Computed values

Formula & Space group & Case & Theory & Remark & Result \\
\hline
homogeneous gas reaction in which VOCl$_3$ and Al(C$_2$H$_5$)$_3$ swap ligands to yield VO(C$_2$H$_5$)Cl$_2$ and Al(C$_2$H$_5$)$_2$Cl & - & - & PBE0-D3(BJ)//ωB97X-D3(BJ) & not checked against measurements; a lower saddle may exist; one step's saddle wasn't found in DFT & relative enthalpy ΔH of the singlet TS in step 1 of 2 at 298 K (separated reactants as zero) -25.1 kJ/mol \\
clean (100) facet of the cubic polymorph of TaN (distorted structure) & - & N atom (bonded to 2 C and Hf) of intact adsorbed Hf(NEtMe)4, θ = 0.65 nm⁻² & RPBE ΔSCF on r2SCAN+rVV10 geometries & its lab check passed, but had no case like this; the thin slab distorts; the surface is metastable, as it has a lower form; the slab is probably too thin, so it may be 0.4 eV off; the hole is probably overscreened in this small cell; a charge-transfer final state, so the main line may lie higher & binding energy of the N 1s photoemission line (zero at the Fermi level, calibrated using one measured line) 399.04 eV; XPS chemical shift of N 1s from the substrate component 0.60 eV \\
glassy As$_2$Se$_3$ & - & reaction As-Se + H2 → As-H + H-Se of one molecule with one As-Se bond, attack on As bonded to 3 Se, cleaving one 2.52 Å bond to Se that bridges 2 As at 87°, site chosen for low product energy & r2SCAN+rVV10 & not checked against measurements; a learned potential made the glass & reactant complex energy with respect to the isolated molecule and the empty glass 0.03 eV \\
non-crystalline In–Ga–Zn oxide with [In]:[Ga]:[Zn] = 2:1:1 & - & In atom (bonded to 6 O; 3.78 Å from the defect) at an O vacancy with one H 2.9 Å away (charge -1; as H on metal; the missing O was bonded to 2 In, 1 Ga and 1 Zn; the metals nearest to the vacant site are Ga at 1.6 Å, In at 1.9 Å, Zn at 2.3 Å, In at 2.3 Å and Zn at 3.0 Å) & r2SCAN & such values missed their lab check, which had only other elements; a learned potential made the glass; it may ionize in a larger cell; metals trap two of the electrons, and in HSE06 such forms are almost never as stable as charge +1 & QCC C_Q for In-115 -221 MHz; asymmetry parameter of the nuclear quadrupole interaction 0.16 \\
Rh(acac)3* → Rh(acac)2* + acac* on acac-modified Rh(211) (acac coverage 1.1 nm⁻²) & - & 1.78 nm² cell, acac: acetylacetonate & harmonic transition-state theory on rev-vdW-DF2 & this method missed its lab check on clean surfaces' barriers; any barrier to entering the layer is left out; DFT didn't follow the whole path; may be too fast, as any rise to the separated fragments isn't counted & base-10 logarithm of the reaction probability per incident gas molecule at 300 °C, if not blocked by the layer 0.0 \\
bare (110) face of Mo & - & one impact of a neutral 35 eV Ar atom, normal impact on a slab at 0 K, aimed 0.1 Å away from the topmost Mo, with a top Mo atom 0.10 Å off the incident axis and another Mo, 2.1 Å deep, 1.47 Å off it & r2SCAN molecular dynamics & one trajectory, not a mean & maximum depth d$_{max}$ of Ar below the topmost host atom (negative above it) -1.30 Å; minimum projectile–Mo distance along the trajectory 1.43 Å; maximum recoil energy of any Mo target atom 23.40 eV \\
molybdenite (molybdenum disulfide) & P6$_3$/mmc & $\mathrm{C_{S}}$–$\mathrm{C_{S}}$, 2H polytype, at the measured lattice, charge -2, D3h symmetry, local vibrational mode: the highest of 4, shared by the defect's C and C & r2SCAN & - & proportion of the vibrational mode's kinetic energy carried by one atom of the defect's carbon pair 0.47; fraction of the mode's kinetic energy on the other of the two defect C atoms 0.47; kinetic energy fraction of the mode localized on a Mo neighbor at 2.02 Å from the defect C 0.03; vibration angle from the c-axis for one of the two defect C atoms 6 degrees \\
Ni(CH$_2$CHCH$_2$)$_2$* → Ni(CH$_2$CHCH$_2$)(CH$_2$CHCH)* + H* on Ni/Si-terminated NiSi(111) with 5.2 preadsorbed CH$_3$ per nm² & - & surface cell area 1.16 nm² & RPBE//rev-vdW-DF2 & the surface itself rearranges; the layer rearranges into a higher form than its reference, and a lower one may exist; it binds differently on the clean surface & difference in gas-referenced transition-state energy between the covered and clean surfaces (covered − clean) 4.00 eV \\
clean GaN(10$\bar{1}$0) & - & C atom (in C6H16NSi; bonded to 3 H and C; C-C 1.54 Å; one of 3 alike) of reacted SiH3(NiPr2) (split into C6H16NSi (on Ga and N) and H (on Ga)), θ = 1.01 nm⁻² & r2SCAN+rVV10 & other products may be lower & C-H bond distance 1.09 Å; height above the topmost non-hydrogen atom of the adsorbate-free surface 4.3 Å \\
gaseous RhCp(CO)(PMe3) & - & name: carbonyl(cyclopentadienyl)(trimethylphosphine)rhodium & G0W0@ωB97X-D3(BJ)//ωB97X-D3(BJ) & not checked against measurements & ionization energy of occupied level 19, counted from the highest, degenerate levels grouped 15.6 eV; ionization energy of occupied level 20, counted from the highest, degenerate levels grouped 17.3 eV; ionization energy of occupied level 21, counted from the highest, degenerate levels grouped 17.7 eV; ionization energy of occupied level 22, counted from the highest, degenerate levels grouped 17.7 eV; ionization energy of occupied level 23, counted from the highest, degenerate levels grouped 18.2 eV; ionization energy of occupied level 24, counted from the highest, degenerate levels grouped 22.2 eV \\
reaction [Ge(H$_2$O)$_4$]²⁺ + H$_3$SiO$_4$⁻ ⇌ [Ge(H$_3$SiO$_4$)(H$_2$O)$_2$]⁺ + 2 H$_2$O in aqueous solution & - & ligand, in any protonation state: silicate & r2SCAN-D4/SMD//B3LYP-D4 with 12 explicit outer waters & the same calculation in ωB97M-V/SMD missed its lab check; the method's mean absolute error on like measurements is 2.9 log units; a structure keeps a stray imaginary mode & log K for binding at 25 °C 8.0 \\
zinc-blende SiGe & - & $\mathrm{W_{Si}}$ center, atomically ordered alloy, global-minimum geometry for each charge state q & HSE06 & the same atoms are lower as another defect; the spin is unsure; not checked against measurements & ε(0/-1) − E$_{VBM}$ at ΔV/V = -1.5% (hydrostatic) 1.044 eV; ε(0/-1) − E$_{VBM}$ at ΔV/V = +1.5% (hydrostatic) 1.055 eV; (0/-1) charge transition level above the VBM at -1% strain under uniaxial stress along [110], most favorable defect orientation 0.965 eV; (0/-1) charge transition level above the VBM at +1% strain under uniaxial stress along [110], most favorable defect orientation 1.003 eV \\
non-crystalline In–Ga–Zn oxide with [In]:[Ga]:[Zn] = 1:4:1 & - & O atom (bonded to 3 Ga at 1.84 to 1.98 Å), sample 3, generated by quenching, no defect introduced & HSE06 on r2SCAN geometries & such values missed their lab check; a learned potential made the glass & NQCC C_Q for ¹⁷O 5.46 MHz \\
O solute at the Σ17 (530)[001] symmetrical tilt GB in bcc W & - & energetically preferred interstitial position, 0.88 nm² of boundary area per solute atom & r2SCAN & this method missed its lab check & segregation energy relative to an interstitial site in bulk W (negative = favorable segregation) -2.97 eV \\
non-crystalline In–Ga–Zn oxide with [In]:[Ga]:[Zn] = 3:2:1 & - & In atom (bonded to 6 O; 3.15 Å from the defect) at interstitial H (charge -1; as H on metal; nearest metals In at 1.8 Å, In at 1.9 Å, Zn at 3.0 Å, In at 3.2 Å and Ga at 3.2 Å) & r2SCAN & such values missed their lab check, which had only other elements; a learned potential made the glass; usually not the lowest form at this charge; includes a lasting rearrangement of the glass & QCC C_Q for In-115 147 MHz; asymmetry parameter of the nuclear quadrupole interaction 0.73 \\
amorphous In-Zn oxide (In:Zn = 1:1) & - & Zn atom (neighbours O at 1.89, 1.97 and 2.06 Å; H at 1.60 Å; nearest metal Zn at 2.80 Å; 1.6 Å from the defect) at interstitial H (charge -1; as H on metal; nearest metals Zn at 1.6 Å, In at 2.0 Å, Zn at 2.4 Å, Zn at 2.7 Å and Zn at 3.1 Å) & HSE06 on r2SCAN geometries & such values missed their lab check; a learned potential made the glass; usually not the lowest form at this charge; includes a lasting rearrangement of the glass; the sign means little, as η is near 1 & nuclear quadrupole coupling constant C_Q of ⁶⁷Zn -19.9 MHz; asymmetry parameter of the nuclear quadrupole interaction 0.95 \\